Computed values

According to r2SCAN+rVV10, SiH(NMe2)3 adsorbed on bare Ir(111) (coverage 0.98 per nm², intact) (remark: at best metastable, as a reacted form is lower in r2SCAN+rVV10) has a shortest adsorbate–surface H–Ir distance of 1.69 Å, a maximum change in Si–H bond length upon adsorption of 0.162 Å and a maximum change in Si–N bond length upon adsorption of -0.028 Å.